Simulation summary

bare GeO2 rutile (110), etch step Br2(g) → Br (on 1 Ge) + Br (on 1 O) (Br2 breaking its Br-Br bond), 1.07 nm² surface cell / HSE06-D3(BJ)//r²SCAN+rVV10 (remark: may be too low, as electrons may enter the slab's coarsely sampled conduction band; sensitive to the slab's thickness) / calculated energy gap Eg of the thin slab with its surface states at the transition state: 1.64 eV
bare Pt(111), ordered monolayer of the sulfonic acid C4H10O3S (R-SO3H → RSO3* + ½ H2, R = butyl), 5 molecules per nm², 1 per cell / optB88-vdW on rev-vdW-DF2 geometries (remark: not checked against measurements; noisy by about 0.05 eV) / bare-substrate work function: 5.99 eV
antiparallel bilayer CdI2-type CaBr2, sliding AbC AcB → AbC BaC, bottom-up stacking notation, uppercase anions / r²SCAN+rVV10 (remark: not checked against measurements) / line energy of a shear domain wall in the Frenkel-Kontorova model: 0.403 eV/nm / tensile-type domain boundary energy (Frenkel-Kontorova): 0.635 eV/nm / tensile domain wall thickness in the FK model: 4.83 nm
hydroxylated bixbyite Y2O3(111) (3.1 bridging OH nm⁻²), reaction O-H* + Ti(NMe2)4 → O-Ti(NMe2)3* + HNMe2 (first ligand exchange), 1.94 nm² surface cell / RPBE//r²SCAN+rVV10 (remark: r2SCAN+rVV10 missed its lab check on barriers; a higher saddle may lie on the way) / TS energy vs. separated reactants: 1.59 eV / reverse barrier from the adsorbed products: 1.54 eV
CH3CH2OH adsorbed on Ru(0001) precovered with 1.9 chd per nm², 1.59 nm² cell, chd: 1,3-cyclohexadiene / RPBE//rev-vdW-DF2 (remark: the same calculation in rev-vdW-DF2 missed its lab check on clean surfaces; the clean surface's cell may differ in width) / change in adsorbate binding energy from the clean surface (positive = weakened, negative = strengthened): 0.27 eV
monoclinic HfO2 (space group P21/c), S on O's site next to Ti on Hf's site, in its lowest form at each charge / HSE06 (remark: the supercell may bias an open shell's anisotropy; not checked against measurements) / ΔEf (q = -1, EF = E_VBM) at a hydrostatic volume change ΔV/V0 = -1.5%: 128 meV / ΔEf (q = -1, EF = E_VBM) at a hydrostatic volume change ΔV/V0 = +1.5%: -135 meV / change in defect formation energy at -2% biaxial strain in the (001) plane for charge state -1, with the Fermi level at the VBM: 439 meV / change in defect formation energy at +2% biaxial strain in the (001) plane for charge state -1, with the Fermi level at the VBM: -413 meV / change in defect formation energy at -1% strain under uniaxial stress along [100], charge state -1, Fermi level at the VBM: 55 meV / change in defect formation energy at +1% strain under uniaxial stress along [100], charge state -1, Fermi level at the VBM: -58 meV
one HCl molecule on free-standing graphene with a six-atom hole (one ring) / HSE06-D3(BJ) on r²SCAN+rVV10 geometries (remark: r2SCAN+rVV10 missed its lab check on the few such cases measured; one such state, which may not be the lowest) / reaction energy for dissociative chemisorption from the gas phase: -4.52 eV
amorphous Ga-Zn-O with Ga:Zn = 5:1, O atom (bonded to 3 Ga; 3.65 Å from the defect) at interstitial H (charge -1; as a hydroxyl; nearest metals Ga at 2.2 Å, Zn at 2.5 Å, Ga at 2.5 Å, Ga at 2.7 Å and Ga at 3.1 Å) / HSE06 on r²SCAN geometries (remark: such values missed their lab check; a learned potential made the glass; metals trap two of the electrons; includes a lasting rearrangement of the glass) / NQCC C_Q for ¹⁷O: 3.84 MHz
bare monoclinic ZrO2(001) substrate, ordered monolayer of the phosphonic acid C6H7O3P (R-PO(OH)2 → RPO3H* + H*, R = phenyl, H* on a surface anion) / rev-vdW-DF2 (remark: not checked against measurements; the surface may rebuild to a lower form; a small difference, which magnifies errors; at one density or more, includes a rearrangement of the surface; at one density or more, protons moved, so the layer isn't quite the equation's product) / incremental reaction energy per added molecule (2.48 → 3.73 nm⁻², negative if exothermic): -2.8 eV
polar orthorhombic (Pca21) HfO2 with Gd on 6.25% of the cation sites and compensating vacancies on 1.56% of the O sites, (001) film at 0% biaxial strain, one quasi-random Hf30Gd2O63 cell, uniform polarization reversal with oxygen crossing the cation planes, through Pbcm / r²SCAN (remark: not checked against measurements) / ferroelectric switching barrier: 173.7 meV per formula unit / end-point energy difference of the switching path (final minus initial) at fixed dopant arrangement: 3.9 meV per formula unit / spontaneous polarization Ps (half the switched charge along c): 68.3 μC cm⁻²
wurtzite-type ZnO with lithium substituted on 8.33% and boron on 8.33% of the cation sites, no applied stress, one quasirandom Zn40Li4B4O48 supercell, single-domain homogeneous reversal by way of the h-BN-type structure / r²SCAN+rVV10 (remark: this method missed its lab check; real films switch at far lower fields) / ideal coercive field from the steepest point of the switching energy profile, forward: 15.8 MV/cm / backward intrinsic coercive field (maximum-slope estimate from the switching path): 22.8 MV/cm
non-crystalline Ga2O3, O atom (bonded to 3 Ga; 2.68 Å from the defect) at an O vacancy (charge 0; the missing O was bonded to 3 Ga; nearest metals Ga at 1.4 Å, Ga at 1.6 Å, Ga at 2.3 Å, Ga at 3.1 Å and Ga at 3.6 Å) / HSE06 on r²SCAN geometries (remark: such values missed their lab check; a learned potential made the glass) / NQCC C_Q for ¹⁷O: 6.02 MHz
hydrolytic cleavage of the aluminum–nitrogen bond of the AlN model compound AlCl2(H2O)-NHAl(OH)2(H2O) by H3O⁺ in aqueous acid, extra explicit H2O: 3, etchant: 1 mol/L, reaction type: hydrolysis / ωB97M-V/SMD//B3LYP-D4 (remark: this method missed its lab check; the change with temperature is unreliable; the metal has fewer neighbors than in many solids, so may react far more easily than its film; the metal may hold too few waters; ωB97M-V's barriers on metals are below measured ones; forms with a further bridge, which can be much lower, were left out) / overall free-energy barrier ΔG‡ (80 °C, largest climb from the reactants or any earlier minimum): 39.5 kJ/mol / log10(k_Eyring/s⁻¹) per bond at 80 °C with 1 mol/L etchant: 7.0 / overall free-energy barrier ΔG‡ (160 °C, largest climb from the reactants or any earlier minimum): 48.6 kJ/mol / log10(k_Eyring/s⁻¹) per bond at 160 °C with 1 mol/L etchant: 7.1
reaction Ni(iPr-amd)2* → Ni(CH3CH(CH3)NC(CH3)NC(CH3)CH3)(iPr-amd)* + H* on Al/Ni-terminated NiAl(110) precovered with 0.6 iPr-amd per nm², 1.64 nm² cell, iPr-amd: N,N'-diisopropylacetamidinate / harmonic transition-state theory on RPBE//rev-vdW-DF2 (remark: the layer rearranges into a higher form than its reference, and a lower one may exist; may be too fast, as any rise to the separated fragments isn't counted; the reactant is unbound in this method, so this means little) / log10(k1/s⁻¹), forward step, T = 200 °C: -1.8 / log10(k1/s⁻¹), forward step, T = 300 °C: 0.9 / log10(k1/s⁻¹), forward step, T = 400 °C: 2.8
gaseous Sc(NH2)(NEtMe)2, name: amidobis(ethylmethylamido)scandium / ωB97M-V//ωB97X-D3(BJ) / Sc 4s contribution to the orbital occupied by the extra electron at the optimized anion geometry: 35 % / Sc 3d contribution to the orbital occupied by the extra electron at the optimized anion geometry: 30 % / fraction of the relaxed anion's excess-electron orbital outside the occupied free-atom shells: 29 % / root-mean-square (RMS) radius of the orbital occupied by the extra electron in the geometry-optimized anion: 2.7 Å
(101) surface of α-cristobalite SiO2 with a single-silanol density of 4.9 nm⁻², N atom (in C4H12NO3Si; bonded to 2 C and Si; accepting an H bond from O) of the adsorbed product of the step O-SiH2(NEt2)* + O3 → O-SiH(NEt2)(OOOH)* (earlier: SiH2(NEt2)2 binds at O-H and loses NEt2 as HNEt2), adsorbate coverage of 0.61 per nm² / HSE06 ΔSCF on r²SCAN+rVV10 geometries (remark: its lab check passed, but had no case like this; the product may have lower forms) / N 1s binding energy (referenced to the vacuum level of the adsorbate-free surface, calibrated to one measured line): 404.45 eV
Sr+W co-substituted Hf0.5Zr0.5O2 with the tetragonal P42/nmc structure (cation-site fractions: 6.25% Sr, 6.25% W), σ = 0, single SQS configuration, Hf14Zr14Sr2W2O64 / r²SCAN+rVV10 (remark: the tetragonal cell is distorted, and is tetragonal only on average) / Bader charge of Sr (average): 1.60 e / Bader charge of Hf (average): 2.73 e / Bader charge of Zr (average): 2.69 e / Bader charge of W (average): 3.13 e / Bader charge of O (average): -1.33 e
amorphous In-Zn-O with In:Zn = 5:1, In atom (bonded to 6 O; to 7 O without the defect; 2.91 Å from the defect) at interstitial H (charge +1; as a hydroxyl; nearest metals Zn at 2.5 Å, In at 2.6 Å, In at 2.7 Å, In at 2.9 Å and In at 3.1 Å) / r²SCAN (remark: not checked against measurements; a learned potential made the glass; without the cell's charged background, about 0.2 eV higher per unit of positive charge; with the core hole its sign may differ) / initial-state indium 1s core-electron binding energy minus its mean value in the film without defects: 0.16 eV / In 1s binding energy shift in the initial-state approximation, relative to the same atom without the defect: -0.09 eV
Ni(PF3)2* decomposition to Ni(PF3)* + PF3* on an Ni-terminated δ-Ni2Si(100) slab with axes labelled so that b < a < c / optB88-vdW//rev-vdW-DF2 (remark: this method puts whole depositions too far uphill) / reaction energy at infinite separation of the adsorbed species: -1.05 eV
the reaction CH3CH2I* → CH3CHI* + H* on Ir(111) precovered with 2.9 PF3 per nm², 1.03 nm² cell / harmonic transition-state theory on rev-vdW-DF2 (remark: this method missed its lab check on clean surfaces' barriers; further bonds break past the saddle) / log10(k1/s⁻¹), forward step, T = 200 °C: 2.7 / log10(k1/s⁻¹), forward step, T = 300 °C: 4.3 / log10(k1/s⁻¹), forward step, T = 400 °C: 5.5
RhAl (space group Pm-3m), La on Rh's site, rich limits set by the pure elements or spontaneous vacancies, ignoring other compounds / RPBE on r²SCAN geometries (remark: not checked against measurements; may not be converged with the cell's size) / defect formation energy of dissolved La, Rh-rich chemical potentials, bulk La reference: 5.48 eV / defect formation energy of dissolved La, Al-rich chemical potentials, bulk La reference: 3.90 eV
the aqueous cleavage of the In-O bond of In(OH)2(H2O)-OIn(OH)2(H2O) (a cluster model of In2O3) by HF with H3O⁺, 3 further explicit waters, etchant at 1 mol/L, its parts already together, a path on which the metal first binds the new group / PBE0-D3(BJ)/SMD//B3LYP-D4 (remark: this method missed its lab check; a structure keeps a stray imaginary mode; the metal has fewer neighbors than in many solids, so may react far more easily than its film; the metal may hold too few waters; ωB97M-V's barriers on metals are below measured ones; forms with a further bridge, which can be much lower, were left out) / overall free-energy barrier ΔG‡ (25 °C, largest climb from the reactants or any earlier minimum): 40.8 kJ/mol / log10 of the per-bond transition state theory rate in s⁻¹ at 25 °C with 1 M preformed etchant complex: 5.6
near-interfacial O_i defect in an a-Al2O3/a-InGaZnO4 stack, in a-InGaZnO4, 0.5 Å from interface 2, nearest neighbours 1 O + 1 Zn (q = +2) and 1 Al + 2 In + 1 Zn (q = -2) / r²SCAN (remark: one site in one model; includes a wider rearrangement of the stack; not converged with the cell's size; its depth differs with its charge; the same calculation in HSE06 missed its lab check) / defect effective U parameter centered on charge state -1: -0.39 eV
amorphous multicomponent oxide with In, Ga and Zn cations in a mole ratio of 3:2:1, O atom (bonded to 2 In and 1 Ga at 1.86 to 2.12 Å), defect-free, melt-quenched sample 7 / r²SCAN with semicore states (remark: such values missed their lab check; a learned potential made the glass) / NQCC C_Q for ¹⁷O: 5.89 MHz
the gas-phase oxidative addition IrCl(CO)3 + CH3OH → IrH(CH3O)Cl(CO)3 / ωB97X-D3(BJ) / Ir Hirshfeld charge (product): 0.20 e
amorphous Ga-Zn-O with Ga:Zn = 1:1, Zn atom (bonded to 4 O; 3.65 Å from the defect) (the higher in coupling of 2 such) at interstitial H (charge +1; as a hydroxyl; nearest metals Ga at 2.4 Å, Zn at 2.4 Å, Ga at 3.0 Å, Zn at 3.1 Å and Zn at 3.5 Å) / LAK on r²SCAN geometries (remark: such values missed their lab check; a learned potential made the glass) / nuclear quadrupole coupling constant C_Q of ⁶⁷Zn: 16.3 MHz
perovskite SrZrO3 with 1 Sr for Zr and 1 O vacancy in 8 formula units, lowest arrangement found, stress-free, space group P1, pseudocubic axes a ≤ b ≤ c, single domain at 0 K and fixed strain / r²SCAN+rVV10 with PBEsol's Born charges and ε∞ (remark: this method missed its lab check; the cell is polar, so this may be a frozen ferroelectric's response) / smallest eigenvalue of the static dielectric tensor: 29.2 / second-largest principal static dielectric constant: 31.7 / maximum static dielectric eigenvalue ε_max: 35.3
one additional B atom incorporated in an amorphous Ti42Si8N50 matrix, average over simulation cells / r²SCAN on a learned potential's geometries (remark: an unconverged hop may be higher; a learned potential made the glass) / mean hop length along the easiest spanning path: 1.1 Å
(10-14) CoCl2 with one additional CoCl2 unit, reaction Co(Me2amd)* + Cl* → CoCl(Me2amd)(g) (Me2amd = N,N'-dimethylacetamidinate) at the added Co atom (originally bonded to 4 Cl), 1.49 nm² surface cell / rev-vdW-DF2//r²SCAN+rVV10 (remark: not checked against measurements; another spin state is close in energy) / energy required for desorption of the etch product: 1.92 eV
the gas-phase ion-pair formation e⁻ + SnMe3(GeH3) → SnMe3⁺ + GeH3⁻ + e⁻ / CCSD(T)//ωB97X-D3(BJ) (remark: not checked against measurements) / minimum energy thermochemically required for the reaction at 0 K: 7.58 eV
H in place of one Al atom 1.1 Å below the Al-terminated Al3Ti(110) surface, H sits at the side of the vacancy, whose formation is included / rev-vdW-DF2 / signed vertical distance of H above the clean slab's top atoms: -0.17 Å / off-center displacement of H: 1.53 Å / shortest H–Ti distance: 1.87 Å / shortest H–Al distance: 2.00 Å / Bader charge on H: -0.74 e / largest shift in a host atom's position: 0.17 Å
WN (space group Pm-3m), interstitial Re / r²SCAN (remark: not checked against measurements; it pushes an atom of W off its site) / E_sol(Re) vs. bulk Re: 1.56 eV